At the r2SCAN meta-GGA level, Cs2PuO2F4 (C2/m) shows a total magnetic moment per atom of 0.2 Bohr magnetons per atom.
According to r2SCAN meta-GGA, La2NiIr (Amm2) has a lightness (L*) of 81, a CIELAB a* (+ red, − green) of -1, a CIELAB b* of 3 and a C* of 3.
According to r2SCAN+rVV10, C8H9N3S (P21) has a hull distance of 202 meV/atom, a cohesive energy E_c of 4.79 eV/atom and a mass density of 1.54 g/cc.
At the r2SCAN+rVV10 level, α-manganese telluride shows a manganese electric field gradient (V_zz) of -0.39 ×10²¹ V/m², a manganese electric field gradient (EFG) asymmetry parameter of 0.00, a Mn NQCC (absolute value) of 3.10 MHz, a Mn NQR frequency ν_NQR (highest line) of 0.929 MHz, a tellurium electric field gradient (V_zz) of -4.04 ×10²¹ V/m² and a tellurium electric field gradient (EFG) asymmetry parameter of 0.00.
According to r2SCAN+rVV10, MgGaAlTeSe3 (P1) has a single-crystal elastic constant C44 of 31.3 GPa, a single-crystal elastic constant C55 of 31.6 GPa, a single-crystal elastic constant C66 of 25.6 GPa, a single-crystal elastic constant C14 of 1.2 GPa, a single-crystal elastic constant C15 of -3.4 GPa and a single-crystal elastic constant C16 of 3.2 GPa.
At the r2SCAN+U level, MnV(PO4)2 (P1) shows a manganese 3d occupation number per atom of 5.0, a mean energy of the filled manganese 3d states measured from the valence band edge of -3.52 eV, a vanadium 3d occupation number per atom of 3.0, a mean energy of the filled vanadium 3d states measured from the valence band edge of -3.77 eV, a phosphorus 3p occupation number per atom of 1.0 and a mean energy of the filled phosphorus 3p states measured from the valence band edge of -6.82 eV.
At the r2SCAN meta-GGA level, Zr3RhZn2 (P4/mmm) shows an average atomic basin volume of zirconium from Bader analysis of 15.6 Å^3, an average atomic basin volume of rhodium from Bader analysis of 22.6 Å^3 and an average atomic basin volume of zinc from Bader analysis of 19.5 Å^3.
At the r2SCAN meta-GGA level, Ca3Pd2Al9 (Immm) (remark: metallic, and in good metals electrons carry most of the heat) shows a Pugh's ratio B/G of 1.38, a longitudinal speed of sound of 6.37 km s⁻¹, a shear wave velocity of 3.87 km s⁻¹, a mean sound velocity v_m of 4.28 km s⁻¹, a θ_Debye of 475 K and an amorphous limit of the lattice thermal conductivity of 1.1 W/m·K.